compound & symmetry & case & theory & remark & result \\
\hline
Ta3NbSb4O4 & P1 & - & PBEsol & - & volume 17 Å³/atom \\
Al2 As2 P3 Sb3 & Imm2 & - & LDA & without LO-TO splitting & highest zone-center phonon 428 cm-1 \\
Ag1 Al1 Hf1 Pd1 & F$\bar{4}$3m & - & SevenNet-0 (machine-learned potential) & - & lowest optical phonon at the zone centre (negative if imaginary) 88.14 cm⁻¹ \\
Hg1 S2 Zn1 & P3m1 & - & PBEsol+U+D4 & - & shear modulus (Hill average) 21.32 GPa; Young's modulus (Hill average) 58.05 GPa; elastic constant C11 92.55 GPa; elastic constant C12 53.37 GPa; elastic constant C13 52.38 GPa \\
Au1 I2 In1 & C2/m & - & B1WC & - & calculated smallest direct gap 1.859 eV \\
Au4 H4 S3 Se1 & Cm & biaxially strained by -1.6% in the (100) plane & rVV10 & - & lowest optical phonon at the zone centre (negative if imaginary) 35.40 cm⁻¹ \\
Cs1 Lu1 Se2 & P$\bar{3}$m1 & - & r2SCAN & - & lowest optical phonon at the zone centre (negative if imaginary) 50.67 cm⁻¹; mean lattice thermal conductivity at 300 K 2.462 W/(m K); lattice thermal conductivity across the c axis at 300 K 2.889 W/(m K); lattice thermal conductivity along the c axis at 300 K 1.608 W/(m K); mean lattice thermal conductivity at 300 K with a single isotope of each element 2.483 W/(m K) \\
Mg3Hg2Se5 & I-4m2 & - & vdW-DF-cx & - & electron effective mass 0.10 m_e \\
dinickel germanide (Ni$_{2}$Ge) & P6$_{3}$/mmc & - & HSE12+SOC & - & volume 11 Å³/atom \\
Hg6 Mg1 Te7 & R3m & - & BEEF-vdW & - & formation energy -0.2 eV/atom \\
Br3 Cl1 Hg1 K2 & Cm & - & PBEsol & - & bulk modulus 18 GPa \\
Mg2 Se1 Te1 & P4/mmm & m/n superlattice, m = 1, n = 1 & r2SCAN & - & formation energy -1.2 eV/atom \\